DFT results

reaction Ru(CH2CHCHCH2)(PhEt)* + O* → Ru(PhEt)* + CH2CHCHCH2O* on Ru(10-15) precovered with 5.9 O per nm², 1.69 nm² cell, PhEt: ethylbenzene by harmonic transition-state theory on r²SCAN+rVV10//rev-vdW-DF2 (remark: the same calculation in rev-vdW-DF2 missed its lab check on clean surfaces' barriers; the layer rearranges into a higher form than its reference, and a lower one may exist; the search may have missed a lower arrangement of the layer; only an estimate, as no saddle converged; may be too fast, as any rise to the separated fragments isn't counted) → log₁₀(k1/s⁻¹), forward step, per site with θ = 1 for each adsorbed reactant, T = 200 °C 6.7, log₁₀(k1/s⁻¹), forward step, per site with θ = 1 for each adsorbed reactant, T = 300 °C 7.8, log₁₀(k1/s⁻¹), forward step, per site with θ = 1 for each adsorbed reactant, T = 400 °C 8.6
MgO, Zr replacing Mg, net spin 0 μB at charge +2 and 1 μB at charge +1 by HISS (remark: such values missed their lab check) → vertical emission energy for radiative capture of an electron by the defect in charge state +2 0.95 eV, vertical defect-to-conduction-band transition energy, initial charge +1 3.66 eV, vertical emission energy for recombination of a valence band hole with the defect in charge state +1 4.15 eV, vertical excitation energy from the VBM to the defect level, initial charge state +2 6.86 eV
the gas-phase protolysis SiH3N(CH3)2 + (CH3)2NNH2 → SiH2(N(CH3)2)(NHN(CH3)2) + H2 by transition-state theory with Eckart tunneling on ωB97M-V//ωB97X-D3(BJ) (remark: this method missed its lab check on rates) → log10 rate constant (cm3 molecule-1 s-1, 100 °C, high-P limit) -35.4, log10 rate constant (cm3 molecule-1 s-1, 200 °C, high-P limit) -31.5, log10 rate constant (cm3 molecule-1 s-1, 300 °C, high-P limit) -28.9, log10 rate constant (cm3 molecule-1 s-1, 400 °C, high-P limit) -27.0
SiGe (F-43m) with S on 3.12% of the Ge sites (7.3×10²⁰ cm⁻³), ordered alloy, periodic array of neutral dopants, at the undoped r2SCAN lattice, a competing form, site symmetry 3m by DFT-r2SCAN (remark: not checked against measurements) → energy relative to the preferred configuration with -43m site symmetry -0.01 eV, average first-shell distance around sulfur 2.481 Å, distance from S to its closest neighboring atom 2.347 Å, length of the longest bond between sulfur and its nearest neighbours 2.883 Å, displacement of the S atom from its ideal lattice site 0.27 Å, magnetic moment per impurity atom 0.73 Bohr magnetons